Calculated properties

amorphous In-Ga-Zn-O (In:Ga:Zn = 1:4:1), O atom (bonded to 2 Ga and 1 Zn; 2.94 Å from the defect) at an O vacancy holding one H (charge -1; as H on metal; the missing O was bonded to 1 In, 2 Ga and 1 Zn; nearest metals Zn at 2.1 Å, In at 2.2 Å, Ga at 2.2 Å, Ga at 2.8 Å and Zn at 3.1 Å) / HSE06 on r2SCAN geometries (remark: such values missed their lab check; a learned potential made the glass; it may ionize in a larger cell; metals trap two of the electrons, and in HSE06 such forms are almost never as stable as charge +1) / quadrupole coupling C_Q of ¹⁷O: 4.97 MHz
amorphous In-Ga-Zn-O (In:Ga:Zn = 1:3:6), O atom (bonded to 4 Zn; 2.51 Å from the defect) at interstitial H (charge +1; as a hydroxyl; nearest metals Ga at 2.2 Å, Zn at 2.3 Å, Zn at 2.3 Å, Zn at 2.7 Å and Zn at 2.8 Å) / r2SCAN (remark: such values missed their lab check; a learned potential made the glass; includes a lasting rearrangement of the glass) / quadrupole coupling C_Q of ¹⁷O: 1.41 MHz / field-gradient asymmetry η: 0.58
amorphous gallium zinc oxide with an atomic Ga:Zn ratio of 1:1, O atom (bonded to 2 Ga and 1 Zn at 1.80 to 1.94 Å), no defects, quench #8 / r2SCAN (remark: such values missed their lab check; a learned potential made the glass) / quadrupole coupling C_Q of ¹⁷O: 5.22 MHz / field-gradient asymmetry η: 0.33
amorphous gallium zinc oxide with an atomic Ga:Zn ratio of 1:2, O atom (bonded to 1 Ga and 2 Zn; 3.85 Å from the defect) at an O vacancy (charge +2; the missing O was bonded to 3 Zn; nearest metals Zn at 2.1 Å, Zn at 2.7 Å, Zn at 2.7 Å, Ga at 3.2 Å and Zn at 3.3 Å) / HSE06 on r2SCAN geometries (remark: such values missed their lab check; a learned potential made the glass; includes a lasting rearrangement of the glass) / quadrupole coupling C_Q of ¹⁷O: 3.61 MHz
amorphous Ga-Zn oxide (Ga:Zn = 2:1), O atom (bonded to 2 Ga and 1 Zn at 1.83 to 1.91 Å), defect-free, quenched sample 3 / HSE06 on r2SCAN geometries (remark: such values missed their lab check; a learned potential made the glass) / quadrupole coupling C_Q of ¹⁷O: 6.83 MHz
amorphous form of In2O3, O atom (bonded to 5 In; 2.35 Å from the defect) at an O vacancy holding one H (charge +1; as H on metal; the missing O was bonded to 3 In; nearest metals In at 2.1 Å, In at 2.2 Å, In at 2.3 Å, In at 3.1 Å and In at 3.2 Å) / HSE06 on r2SCAN geometries (remark: such values missed their lab check; a learned potential made the glass) / quadrupole coupling C_Q of ¹⁷O: -3.29 MHz
amorphous In-Ga-Zn-O (In:Ga:Zn = 2:1:2), O atom (bonded to 2 In, 1 Ga and 1 Zn at 1.85 to 2.30 Å), no defects, quench #5 / r2SCAN (remark: such values missed their lab check; a learned potential made the glass) / quadrupole coupling C_Q of ¹⁷O: -3.48 MHz / field-gradient asymmetry η: 0.59
amorphous Ga2O3, O atom (bonded to 3 Ga; 2.23 Å from the defect) at an O vacancy with one H 2.3 Å away (charge -1; as H on metal; the missing O was bonded to 3 Ga; the metals nearest to the vacant site are Ga at 1.0 Å, Ga at 1.7 Å, Ga at 3.0 Å, Ga at 3.5 Å and Ga at 3.6 Å) / HSE06 on r2SCAN geometries (remark: such values missed their lab check; a learned potential made the glass; metals trap two of the electrons; includes a lasting rearrangement of the glass; the sign means little, as η is near 1) / quadrupole coupling C_Q of ¹⁷O: 4.00 MHz
amorphous In-Ga-Zn oxide (In:Ga:Zn = 5:1:3), O atom (bonded to 3 In at 2.06 to 2.13 Å), defect-free, quenched sample 6 / HSE06 on r2SCAN geometries (remark: such values missed their lab check; a learned potential made the glass) / quadrupole coupling C_Q of ¹⁷O: 5.18 MHz
amorphous In-Ga-Zn-O (In:Ga:Zn = 10:1:1), O atom (bonded to 3 In and 1 Ga; 3.93 Å from the defect) at an O vacancy with one H 2.6 Å away (charge -1; as H on metal; the missing O was bonded to 3 In; the metals nearest to the vacant site are In at 1.9 Å, In at 2.2 Å, In at 2.3 Å, In at 2.9 Å and Zn at 3.2 Å) / r2SCAN (remark: such values missed their lab check; a learned potential made the glass; it may ionize in a larger cell; metals trap two of the electrons, and in HSE06 such forms are almost never as stable as charge +1) / quadrupole coupling C_Q of ¹⁷O: 1.61 MHz / field-gradient asymmetry η: 0.77
amorphous indium gallium oxide with an atomic In:Ga ratio of 2:1, O atom (bonded to 1 In and 2 Ga; 3.59 Å from the defect) at an O vacancy (charge +2; the missing O was bonded to 2 In and 1 Ga; nearest metals Ga at 2.0 Å, In at 2.3 Å, In at 2.6 Å, Ga at 2.9 Å and Ga at 3.7 Å) / HSE06 on r2SCAN geometries (remark: such values missed their lab check; a learned potential made the glass; the sign means little, as η is near 1) / quadrupole coupling C_Q of ¹⁷O: 4.02 MHz
amorphous indium zinc oxide with an atomic In:Zn ratio of 2:1, O atom (bonded to 4 In; 2.42 Å from the defect) at interstitial H (charge -1; as H on metal; nearest metals In at 1.8 Å, In at 2.1 Å, In at 2.4 Å, Zn at 3.0 Å and Zn at 3.1 Å) / HSE06 on r2SCAN geometries (remark: such values missed their lab check; a learned potential made the glass; usually not the lowest form at this charge) / quadrupole coupling C_Q of ¹⁷O: 2.62 MHz
amorphous In-Ga-Zn-O (In:Ga:Zn = 1:2:1), O atom (bonded to 1 In, 2 Ga and 1 Zn; 3.40 Å from the defect) at an O vacancy holding one H (charge -1; as H on metal; the missing O was bonded to 1 In and 2 Zn; nearest metals Zn at 1.7 Å, Zn at 1.9 Å, In at 2.3 Å, Ga at 3.3 Å and Ga at 3.7 Å) / r2SCAN (remark: such values missed their lab check; a learned potential made the glass; metals trap two of the electrons, and in HSE06 such forms are almost never as stable as charge +1) / quadrupole coupling C_Q of ¹⁷O: -2.43 MHz / field-gradient asymmetry η: 0.18
amorphous indium zinc oxide with an atomic In:Zn ratio of 1:3, O atom (bonded to 4 Zn; 2.85 Å from the defect) at an O vacancy holding one H (charge -1; as H on metal; the missing O was bonded to 1 In and 3 Zn; nearest metals Zn at 1.5 Å, Zn at 1.9 Å, In at 2.2 Å, Zn at 2.7 Å and Zn at 2.9 Å) / HSE06 on r2SCAN geometries (remark: such values missed their lab check; a learned potential made the glass; it may ionize in a larger cell; metals trap two of the electrons, and in HSE06 such forms are almost never as stable as charge +1) / quadrupole coupling C_Q of ¹⁷O: -1.86 MHz
amorphous In-Ga-Zn-O (In:Ga:Zn = 2:1:1), O atom (bonded to 1 In, 1 Ga and 1 Zn; 2.93 Å from the defect) at an O vacancy with one H 2.3 Å away (charge -1; as H on metal; the missing O was bonded to 1 In and 2 Ga; the metals nearest to the vacant site are Ga at 1.7 Å, In at 1.7 Å, Ga at 2.2 Å, Zn at 3.2 Å and In at 3.2 Å) / LAK on r2SCAN geometries (remark: such values missed their lab check; a learned potential made the glass; it may ionize in a larger cell; metals trap two of the electrons, and in HSE06 such forms are almost never as stable as charge +1) / quadrupole coupling C_Q of ¹⁷O: 5.53 MHz
amorphous In-Zn oxide (In:Zn = 5:1), O atom (bonded to 4 In at 2.13 to 2.28 Å), defect-free, quenched sample 3 / HSE06 on r2SCAN geometries (remark: such values missed their lab check; a learned potential made the glass) / quadrupole coupling C_Q of ¹⁷O: 3.77 MHz
amorphous indium gallium oxide with an atomic In:Ga ratio of 1:5, O atom (bonded to 1 In and 2 Ga; 2.33 Å from the defect) at an O vacancy (charge +2; the missing O was bonded to 2 In and 2 Ga; nearest metals Ga at 1.7 Å, Ga at 2.2 Å, In at 2.5 Å, In at 2.9 Å and Ga at 3.1 Å) / HSE06 on r2SCAN geometries (remark: such values missed their lab check; a learned potential made the glass; includes a lasting rearrangement of the glass) / quadrupole coupling C_Q of ¹⁷O: 5.85 MHz
amorphous gallium zinc oxide with an atomic Ga:Zn ratio of 5:1, O atom (neighbours Ga at 1.91 Å (which has 5 O), Zn at 1.92 Å (5 O), Ga at 2.07 Å (5 O), Zn at 2.13 Å (5 O); 3.68 Å from the defect) at an O vacancy (charge 0; the missing O was bonded to 3 Ga; nearest metals Ga at 1.6 Å, Ga at 1.7 Å, Ga at 2.1 Å, Zn at 2.8 Å and Ga at 3.0 Å) / LAK on r2SCAN geometries (remark: such values missed their lab check; a learned potential made the glass) / quadrupole coupling C_Q of ¹⁷O: 2.58 MHz / field-gradient asymmetry η: 0.35
amorphous In-Ga-Zn-O (In:Ga:Zn = 2:1:3), O atom (bonded to 1 In, 1 Ga and 2 Zn; 2.41 Å from the defect) at an O vacancy holding one H (charge -1; as H on metal; the missing O was bonded to 2 In, 1 Ga and 1 Zn; nearest metals In at 1.8 Å, In at 2.2 Å, Ga at 2.4 Å, Zn at 2.8 Å and Zn at 3.4 Å) / HSE06 on r2SCAN geometries (remark: such values missed their lab check; a learned potential made the glass; it may ionize in a larger cell; metals trap two of the electrons, and in HSE06 such forms are almost never as stable as charge +1; includes a lasting rearrangement of the glass) / quadrupole coupling C_Q of ¹⁷O: -1.96 MHz
low-density amorphous structure of InGaZnO4 at 5.53 grams per cubic centimetre, O atom (bonded to 2 Ga and 1 Zn; 3.70 Å from the defect) at two interstitial H from a split H2 (charge 0; as one H on metal and a hydroxyl; the metals nearest to either H are Zn at 1.6 Å, Ga at 2.4 Å, Zn at 2.5 Å, Ga at 2.6 Å and Zn at 2.7 Å) / HSE06 on r2SCAN geometries (remark: such values missed their lab check; a learned potential made the glass) / quadrupole coupling C_Q of ¹⁷O: -4.42 MHz
amorphous indium zinc oxide with an atomic In:Zn ratio of 1:5, O atom (bonded to 4 Zn at 1.95 to 2.00 Å), no defects, quench #5 / HSE06 on r2SCAN geometries (remark: such values missed their lab check; a learned potential made the glass) / quadrupole coupling C_Q of ¹⁷O: 1.17 MHz
amorphous indium zinc oxide with an atomic In:Zn ratio of 1:2, O atom (bonded to 2 In and 2 Zn; 2.88 Å from the defect) at interstitial H (charge -1; as H on metal; nearest metals Zn at 1.8 Å, In at 2.0 Å, Zn at 2.8 Å, Zn at 3.0 Å and In at 3.0 Å) / r2SCAN (remark: such values missed their lab check; a learned potential made the glass; usually not the lowest form at this charge) / quadrupole coupling C_Q of ¹⁷O: 2.74 MHz / field-gradient asymmetry η: 0.31
amorphous In-Ga-Zn oxide (In:Ga:Zn = 2:3:1), O atom (bonded to 1 In, 1 Ga and 1 Zn; 3.73 Å from the defect) at an O vacancy holding one H (charge -1; as H on metal; the missing O was bonded to 2 In, 1 Ga and 1 Zn; nearest metals In at 1.7 Å, Zn at 2.2 Å, Ga at 2.3 Å, In at 3.1 Å and Ga at 3.4 Å) / LAK on r2SCAN geometries (remark: such values missed their lab check; a learned potential made the glass; it may ionize in a larger cell; metals trap two of the electrons, and in HSE06 such forms are almost never as stable as charge +1) / quadrupole coupling C_Q of ¹⁷O: 2.98 MHz
amorphous indium zinc oxide with an atomic In:Zn ratio of 1:1, O atom (bonded to 1 In and 3 Zn; 2.84 Å from the defect) at interstitial H (charge -1; as a hydroxyl; nearest metals Zn at 2.5 Å, Zn at 2.6 Å, Zn at 2.7 Å, In at 2.9 Å and Zn at 3.2 Å) / HSE06 on r2SCAN geometries (remark: such values missed their lab check; a learned potential made the glass; it may ionize in a larger cell; metals trap two of the electrons, and in HSE06 such forms are almost never as stable as charge +1; the sign means little, as η is near 1) / quadrupole coupling C_Q of ¹⁷O: 2.99 MHz
amorphous In-Ga-Zn-O (In:Ga:Zn = 1:1:2), O atom (bonded to 1 In, 1 Ga and 1 Zn; 3.05 Å from the defect) at an O vacancy holding one H (charge +1; as H on metal; the missing O was bonded to 1 Ga and 3 Zn; nearest metals Zn at 1.8 Å, Zn at 1.8 Å, Zn at 2.2 Å, Ga at 2.7 Å and Zn at 3.3 Å) / r2SCAN (remark: such values missed their lab check; a learned potential made the glass) / quadrupole coupling C_Q of ¹⁷O: 4.05 MHz / field-gradient asymmetry η: 0.31
amorphous gallium zinc oxide with an atomic Ga:Zn ratio of 1:5, O atom (bonded to 4 Zn; 3.98 Å from the defect) at interstitial H (charge -1; as a hydroxyl; nearest metals Zn at 2.4 Å, Zn at 2.5 Å, Zn at 2.5 Å, Zn at 2.8 Å and Zn at 3.1 Å) / LAK on r2SCAN geometries (remark: such values missed their lab check; a learned potential made the glass; it may ionize in a larger cell; metals trap two of the electrons, and in HSE06 such forms are almost never as stable as charge +1) / quadrupole coupling C_Q of ¹⁷O: 1.50 MHz